DFT results

r2SCAN+rVV10 gives C13H18N2O [P2_1] an energy separation between the two highest valence bands of 0.00 eV.

DFT-r2SCAN gives NaZnSc(SO4)3 [R3c] an energy separation between the two highest valence bands of 0.00 eV.

r2SCAN+rVV10 gives HgIn2SnBr4 [C2/m] an energy separation between the two highest valence bands of 1.23 eV.

DFT-r2SCAN gives CaTiO3 [P2_1/c] an energy separation between the two highest valence bands of 0.00 eV.

r2SCAN+rVV10 predicts that FrSbO3 [R-3] has an energy separation between the two highest valence bands of 0.00 eV.

DFT-r2SCAN gives LaCoN3 [P-1] an energy separation between the two highest valence bands of 0.32 eV.

r2SCAN+rVV10 gives C9H21O4P [P6_3] an energy separation between the two highest valence bands of 0.00 eV.

r2SCAN+rVV10 predicts that Ba2PaP3 [C2/m] has an energy separation between the two highest valence bands of 0.16 eV.

DFT-r2SCAN predicts that CuAuGa2S4 [I-4] has an energy separation between the two highest valence bands of 0.09 eV.

r2SCAN+rVV10 predicts that C11H21AlO6 [P-1] has an energy separation between the two highest valence bands of 0.24 eV.

DFT-r2SCAN predicts that ThMgIr2H6 [R-3m] has an energy separation between the two highest valence bands of 0.00 eV.

DFT-r2SCAN gives ordered Hf0.875Ti0.125O2 [P-1] an energy separation between the two highest valence bands of 0.07 eV.

r2SCAN+rVV10 predicts that Ca2MgBiSb [Cmc2_1] has an energy separation between the two highest valence bands of 0.18 eV.

DFT-r2SCAN predicts that NaIF6 [R-3] has an energy separation between the two highest valence bands of 2.35 eV.

r2SCAN+rVV10 predicts that BaCa2ZnSe4 [Cmcm] has an energy separation between the two highest valence bands of 0.01 eV.

r2SCAN+rVV10 predicts that K2TlInSe4 [I-4] has an energy separation between the two highest valence bands of 0.73 eV.

r2SCAN+rVV10 predicts that C11H12N2O9 [P-1] has an energy separation between the two highest valence bands of 0.04 eV.

DFT-r2SCAN gives CsLiSO4 [Pnma] an energy separation between the two highest valence bands of 0.00 eV.

DFT-r2SCAN predicts that BaVO2(SeO3)F [Pbca] has an energy separation between the two highest valence bands of 0.00 eV.

DFT-r2SCAN gives Rb2ZrF6 [Cmcm] an energy separation between the two highest valence bands of 0.00 eV.

DFT-r2SCAN predicts that monoclinic AlNbO4 [C2/m] has an energy separation between the two highest valence bands of 0.01 eV.

DFT-r2SCAN gives CaZr(PO4)2 [Pnma] an energy separation between the two highest valence bands of 0.00 eV.

r2SCAN+rVV10 predicts that AgInGa4Te8 [C2] has an energy separation between the two highest valence bands of 0.03 eV.

DFT-r2SCAN gives FrAsBrF3 [C2/m] an energy separation between the two highest valence bands of 0.23 eV.